Calculated properties

Within r2SCAN on HSE06 geometries, As on Ga's site in zinc-blende GaAs (F-43m) (charge +1, spin 1/2, about Td symmetry, nucleus: As with 4 Ga at 2.45 to 2.46 Å, 3.94 Å from the atom with the most spin, mean of 12 alike) is found to have a C_Q(⁷⁵As) of 9.32 MHz and a net spin within the atom's Voronoi cell of 0.010 electrons.

As_Si-C_Si in low quartz (silica) (charge 0, spin 1/2, about C1 symmetry, nucleus: As with 4 O at 1.73 to 1.90 Å, part of the defect and with the most spin) was studied in DD-PBE0 on HSE06 geometries (remark: this charge is never the stable one), where its C_Q(⁷⁵As) equals -101 MHz and its net spin within the atom's Voronoi cell equals 0.393 electrons.